First-principles data

- amorphous gallium zinc oxide with an atomic Ga:Zn ratio of 1:2, Zn atom (bonded to 4 O; 3.18 Å from the defect) at an O vacancy holding one H (charge -1; as H on metal; the missing O was bonded to 1 Ga and 3 Zn; nearest metals Ga at 1.8 Å, Zn at 2.1 Å, Zn at 2.2 Å, Zn at 2.8 Å and Zn at 3.2 Å): LAK on r2SCAN geometries (remark: such values missed their lab check; a learned potential made the glass; metals trap two of the electrons, and in HSE06 such forms are almost never as stable as charge +1) ⁶⁷Zn quadrupolar coupling constant C_Q -19.3 MHz
- amorphous gallium zinc oxide with an atomic Ga:Zn ratio of 1:5, Zn atom (bonded to 4 O; 3.65 Å from the defect) at an O vacancy holding two H (charge 0; as two H on metals; the missing O was bonded to 1 Ga and 3 Zn; nearest metals Ga at 1.8 Å, Zn at 2.0 Å, Zn at 2.7 Å, Zn at 2.8 Å and Zn at 3.1 Å): LAK on r2SCAN geometries (remark: such values missed their lab check; a learned potential made the glass; the sign means little, as η is near 1) ⁶⁷Zn quadrupolar coupling constant C_Q 17.2 MHz
- amorphous indium zinc oxide with an atomic In:Zn ratio of 1:3, Zn atom (bonded to 5 O; to 4 O without the defect; 2.64 Å from the defect) at interstitial H (charge -1; as a hydroxyl; nearest metals Zn at 2.2 Å, Zn at 2.4 Å, Zn at 2.5 Å, Zn at 2.5 Å and Zn at 2.6 Å): r²SCAN (remark: such values missed their lab check; a learned potential made the glass; it may ionize in a larger cell; metals trap two of the electrons, and in HSE06 such forms are almost never as stable as charge +1) ⁶⁷Zn quadrupolar coupling constant C_Q -24.3 MHz, quadrupole asymmetry parameter η 0.73
- amorphous indium zinc oxide with an atomic In:Zn ratio of 1:2, Zn atom (bonded to 4 O; 3.38 Å from the defect) at an O vacancy (charge 0; the missing O was bonded to 2 In and 2 Zn; nearest metals Zn at 1.7 Å, In at 2.1 Å, In at 2.1 Å, Zn at 2.7 Å and Zn at 3.3 Å): HSE06 on r2SCAN geometries (remark: such values missed their lab check; a learned potential made the glass; it may ionize in a larger cell) ⁶⁷Zn quadrupolar coupling constant C_Q 14.3 MHz